DFT results

1. Co3Pd (Pm-3m): PBE net magnetization 1.36 μB per atom